[r2SCAN+SOC] Ir8Cu in #139, (110) facet, thickness t = 11.4 Å: WF = 5.60 eV
[evGW0@r2SCAN] Al5P3As2 in C2, neutral P vacancy (site 2 of 2), 30-atom cell: calculated largest gap near E_F = 0.890 eV, calculated HOMO-LUMO energy gap ΔE_HL = 0.830 eV
[SevenNet-l3i5 (machine-learned potential)] D019 Ni3In, Co_Ni defect, 1 out of 18: substitution energy E_sub = 0.45 eV
[DFT (PBEsol)] VSbO5 in C2/c, neutral V vacancy, 28-atom cell, from the pure elements: defect formation enthalpy ΔH_f = 13.22 eV
[HSE06 hybrid DFT] IrCo6Ni5 in #65, neutral Ni_Co defect (next to 4 Co, 2 Ir and 6 Ni), 36 atoms per supercell (remark: doubtful: the cells may be in different spin or electronic states, so their differences needn't come from the stated change): average DOS within approximately ±0.4 eV of the Fermi level = 0.328 states/eV per atom, spin polarisation in the vicinity of the Fermi level = -33.62 %, total spin moment per cell = 48.96 μ_B, maximum site-projected spin moment = 2.238 μ_B
[PET-OMAD-S (machine-learned potential)] SrPdP in P-6m2, neutral H interstitial, 24-atom cell, from the pure elements: defect formation enthalpy ΔH_f = 0.11 eV
[r2SCAN meta-GGA] Fe2C (diiron carbide) in #57, (010) facet, thickness t = 7.3 Å: average DOS within approximately ±0.2 eV of the Fermi level = 0.555 states/eV per atom, spin polarisation in the vicinity of the Fermi level = -26.21 %, maximum site-projected spin moment = 3.051 μ_B
[HSE06 hybrid DFT] ScMo5 in #65, (010) facet, thickness t = 9.6 Å (remark: doubtful: it includes the strain energy of another functional's geometry): surface energy = 4.50 J m⁻²
[r2SCAN meta-GGA] In6AlP6As in #160, Sn_In defect (site 1 of 6), 1 out of 18: lattice parameter along the a axis = 4.169 Å, c = 71.25 Å, average bond length at the dopant site (4 nearest neighbors) = 2.577 Å, ΔV/V (per-atom volumes) = 0.794 %
[MS0] Na6OTe2 in P-3m1, (10-10) surface, 5.9 Å film: electron affinity χ = 3.42 eV
[DFT (PBEsol)] Zn2SeTe in #156, Bi_Te defect (site 4 of 4), 1 out of 12: substitution energy E_sub = 1.84 eV
[r2SCAN+SOC] Ta3Nb3Pt2 in #155, neutral Pt_Nb defect, pure-element reservoirs, 32-atom supercell (remark: doubtful: it includes the strain energy of another functional's geometry): defect formation enthalpy ΔH_f = -0.41 eV
[MACE-MPA-0 (machine-learned potential)] MgRuNiGa in F-43m, (110) surface, 6.3 Å film: surface energy = 1.47 J m⁻²
[DFT (PBEsol)] Pd3Te4 in #227: average DOS within approximately ±0.4 eV of the Fermi level = 0.561 states/eV per atom
[DFT (PBEsol)] FePd6Au5 in #65: bulk elastic modulus = 190 GPa
[optB86b-vdW] La3Y5S8 in #166, neutral V_La defect, 32 atoms per supercell: average DOS within approximately ±0.4 eV of the Fermi level = 0.447 states/eV per atom